Simulation summary

formula  symmetry  method  result
ZrTi2Te6  P-31m  rVV10  C33 46.76 GPa; C44 14.90 GPa; Poisson's ratio ν_H in the Hill approximation 0.259
Ti2SiPTe2  P-4m2  HSE06+D3(BJ)  C33 73.99 GPa; C44 42.54 GPa; Poisson's ratio ν_H in the Hill approximation 0.205
CaMnCoP2  I-4m2  r2SCAN  C33 73.12 GPa; C44 77.49 GPa; Poisson's ratio ν_H in the Hill approximation 0.170; polycrystalline longitudinal sound velocity 6.277 km/s; transverse sound velocity v_t of the polycrystalline aggregate 3.958 km/s; elastic Debye temperature θ_D 530.3 K
PbGe9  I-4m2  PBEsol  C33 94.55 GPa; C44 43.43 GPa; Poisson's ratio ν_H in the Hill approximation 0.253; polycrystalline longitudinal sound velocity 4.277 km/s; transverse sound velocity v_t of the polycrystalline aggregate 2.460 km/s; elastic Debye temperature θ_D 280.1 K
Sc2ZnAl3  P63/mmc  HSE06  C33 162.1 GPa; C44 63.50 GPa; Poisson's ratio ν_H in the Hill approximation 0.209; polycrystalline longitudinal sound velocity 6.914 km/s; transverse sound velocity v_t of the polycrystalline aggregate 4.196 km/s; elastic Debye temperature θ_D 528.4 K
Mg3AgCu2  P-3m1, No. 164  PBEsol  C33 157.8 GPa; C44 30.44 GPa; direction-averaged Drude plasma frequency 8.404 eV; ω_p (basal plane) 8.438 eV; Drude plasma energy ħω_p along the c axis 8.335 eV; product of resistivity and electron mean free path, averaged over directions 8.579 10⁻¹⁶ Ω m²
MgZn2WAs4  I-42m, No. 121  PBEsol  C33 80.70 GPa; C44 14.54 GPa; Poisson's ratio ν_H in the Hill approximation 0.389; polycrystalline longitudinal sound velocity 3.841 km/s; transverse sound velocity v_t of the polycrystalline aggregate 1.640 km/s; elastic Debye temperature θ_D 192.8 K
Hf5TiSn2  I4/mmm, No. 139  PBEsol  C33 152.7 GPa; C44 88.84 GPa; largest normal-mode wavenumber at the simulation cell's Brillouin-zone center 177.4 cm^-1; Poisson's ratio ν_H in the Hill approximation 0.317; polycrystalline longitudinal sound velocity 3.938 km/s; transverse sound velocity v_t of the polycrystalline aggregate 2.040 km/s